Computed values

Task: estimate the PBEsol result for a rutile TiO₂ supercell (16 formula units) with 1 Al substituting for Ti and 1 Cl for O (lowest-energy configuration found, relaxed to zero stress, space group Cm, parent rutile axes with a ≤ b) (remark: not checked against measurements; the rutile cell can't hold a distortion that may lower it).
Answer: a-axis lattice constant 4.631 Å, lattice constant b 4.631 Å, length of lattice vector c 2.944 Å, V/Z 31.55 Å³ and largest absolute difference between a cell angle and 90° 1.8 degrees

Q: What does PBEsol give for tetragonal ZnZr₂ in I4/mmm, #139 (r²SCAN geometry) (remark: the lattice has imaginary phonons at 295 K in one or more functionals)?
A: The a-axis ρ₀λ figure of merit in the constant-mean-free-path approximation is 9.10 ×10⁻¹⁶ Ω m², the c-axis ρ₀λ figure of merit in the constant-mean-free-path approximation is 13.0 ×10⁻¹⁶ Ω m² and the resistivity-mean free path product ρλ in the constant-λ approximation (from the orientationally averaged conductivity) is 10.1 ×10⁻¹⁶ Ω m².

Task: estimate the r²SCAN+rVV10 result for the reaction Si-N + HBr → Si-Br + H-N of one molecule with one Si-N bond in a-Si₂N₂O (one site picked for a low product, d(Si–N) = 1.87 Å, CN(attacked Si) = 1 O + 3 N, CN(leaving N) = 3 Si, ∠Si–N–Si = 89° and 153° to this bond) (remark: barely checked against measurements; a learned potential made the glass; probably about 0.2 eV too low, to judge by coupled cluster on molecules).
Answer: energy of the transition state with respect to the separated reactants (free molecule and glass) 1.74 eV and ΔE‡ relative to the molecule's lowest minimum beside the bond 1.31 eV

Q: What does HSE06 give for Au on Zn's site in wurtzite ZnO in P63mc (charge 0, spin 1/2, about Cs symmetry, nucleus: Au with 3 O at 2.04 to 2.25 Å, part of the defect and with the most spin) (remark: transition-metal guests' couplings missed their lab check; the orbital term is left out, and may be large)?
A: The A_iso(¹⁹⁷Au) is 162 MHz and the ¹⁹⁷Au hyperfine anisotropy parameter (A∥ − a_iso)/2 is -18.6 MHz.

Task: estimate the transition-state theory on HSE06-D3(BJ)//r²SCAN+rVV10 result for the reaction O-[C5H15N2Si]* + Ru(EtCp)2 → O-Ru(EtCp)* + [C5H15N2Si]EtCp (Ru(EtCp)2 = bis(ethylcyclopentadienyl)ruthenium) at a full inhibitor layer of tris(dimethylamino)(methyl)silane (bound by SiMe(NMe2)3 + H* → SiC5H15N2* + C2H7N; 1.4 per nm²), less one molecule per cell, on amorphous SiO₂ with 4.1 OH per 100 Å² of surface (cell footprint 1.45 nm², gas pressure set to 10 Pa) (remark: not checked against measurements; from a constrained structure, not a true saddle; one patch of a glass that a learned potential made; the slab has a lower form; with estimated vibrations).
Answer: lg(k/s⁻¹) for the reaction starting from the adsorbed state, 250 °C -39.8

Task: estimate the HSE06-D3(BJ) on r²SCAN+rVV10 geometries result for a 5-layer stack of WS2 in AbA CaC BcB CaC AbA stacking (sites lettered from the bottom, anions in capitals) (remark: not checked against measurements).
Answer: Δφ (electrostatic potential in vacuum, above minus below) 0.0 mV and out-of-plane dipole moment per unit area P_2D (positive upward) 0.000 pC/m

Q: What does RPBE//rev-vdW-DF2 give for the reaction Ru(EtCp)2* → Ru(EtCp)* + (EtCp)* on Ru(0001) precovered with 10.1 H per nm² (1.59 nm² cell) (remark: the search may have missed a lower arrangement of the layer; DFT didn't follow the whole path; the reactant is unbound in this method, so this means little)?
A: The transition-state energy relative to the adsorbed reactant is 1.81 eV.

Task: estimate the r²SCAN+rVV10 result for tBuNH2 adsorbed on Si(100)-(2×1), with one Cl on each dimer atom (adsorbed without dissociation, 0.85/nm²) (remark: not checked against measurements; at best metastable, as a reacted form is lower in r2SCAN+rVV10).
Answer: E_ads (negative for stable adsorption) -0.30 eV